Calculated properties

r2SCAN predicts that monoclinic GaNbO2 [No. 11] has a magnetization M of 0.0 μ_B/atom.